Compound & Space group & Theory & Bulk resistivity at room temperature [micro-ohm cm] \\
\hline
Ti₂ZnAl & P4/mmm, no. 123 & PBEsol & 26.4 \\